DFT results

LiAgZn4Al2O8 (Pc) / DFT (r2SCAN) / net magnetic moment: 0.00 μB per atom
NaSc7Ta2C6Cl6 (C2/m) / DFT (r2SCAN) / net magnetic moment: 0.00 μB per atom
Ti2AlSi3 (Amm2) / DFT (r2SCAN) / net magnetic moment: 0.00 μB per atom
Sn5O8 (P21/c) / r2SCAN+rVV10 / net magnetic moment: 0.00 μB per atom
VW2B4 (Immm) / DFT (r2SCAN) / net magnetic moment: 0.00 μB per atom
LiRh5In4 (C2/m) / DFT (r2SCAN) / net magnetic moment: 0.00 μB per atom
NaSbO2(OH)2 (C2/m) / r2SCAN+rVV10 / net magnetic moment: 0.00 μB per atom
Ni3N (P6322) / DFT (r2SCAN) / net magnetic moment: 0.00 μB per atom
Ga3Se2S (Cmcm) / r2SCAN+rVV10 / net magnetic moment: 0.00 μB per atom
BiRhO3 (I4/m) / DFT (r2SCAN) / net magnetic moment: 0.00 μB per atom
TiVSb4 (P2/m) / DFT (r2SCAN) (remark: the magnetic order is undecided) / net magnetic moment: 0.65 μB per atom
Sc6Pd16Ge7 (Fm-3m) / DFT (r2SCAN) / net magnetic moment: 0.00 μB per atom
Mg3Ga8Al2Sn3P16 (P-42c) / DFT (r2SCAN) / net magnetic moment: 0.00 μB per atom
Pd4Sb (P-1) / DFT (r2SCAN) / net magnetic moment: 0.00 μB per atom
C40 TiSi2 (P6222) / DFT (PBEsol) / net magnetic moment: 0.00 μB per atom
K4IrCuSn9 (P4/nmm) / r2SCAN+rVV10 / net magnetic moment: 0.00 μB per atom
Li2ZnSe2 (Pmn21) / r2SCAN+rVV10 / net magnetic moment: 0.00 μB per atom
Zr2Ge (I4/mcm) / DFT (r2SCAN) / net magnetic moment: 0.00 μB per atom
Ca5Pt2ICl (I4/mcm) / DFT (r2SCAN) / net magnetic moment: 0.00 μB per atom
Sr2IrO4 (P-62m) / DFT (r2SCAN) (remark: the magnetic order is undecided) / net magnetic moment: 0.05 μB per atom [experimental value: Sr2IrO4 (I41/acd): saturation moment per atom = 0.0071 μB (polycrystal, 5 K, weak ferromagnet, value at 70 kOe, magnetometry)]
C54 TiGe2 (Fddd) / r2SCAN+rVV10 / net magnetic moment: 0.00 μB per atom
Ni3AuN (P63/mmc) / DFT (r2SCAN) / net magnetic moment: 0.00 μB per atom
Mn15O16 (I41/amd) / r2SCAN+U / net magnetic moment: 0.10 μB per atom
Lu8Si8O27 (P1) / DFT (r2SCAN) / net magnetic moment: 0.00 μB per atom
CoReN2 (P-6m2) / DFT (r2SCAN) (remark: the magnetic order is undecided) / net magnetic moment: 0.50 μB per atom
Sc2PtSi6 (Cmmm) / DFT (r2SCAN) / net magnetic moment: 0.00 μB per atom
Pt4Si7 (P-43m) / DFT (r2SCAN) / net magnetic moment: 0.00 μB per atom
Sr3Ge7Si5O27 (P1) / hybrid DFT (HSE06) / net magnetic moment: 0.00 μB per atom
LiMg2Zn3 (P63/mmc) / DFT (r2SCAN) / net magnetic moment: 0.00 μB per atom
ScO(OH) (I4/m) / DFT (r2SCAN) / net magnetic moment: 0.00 μB per atom
NbSeS (P321) / rev-vdW-DF2 / net magnetic moment: 0.00 μB per atom
ZnBeF4 (I41/a) / DFT (r2SCAN) / net magnetic moment: 0.00 μB per atom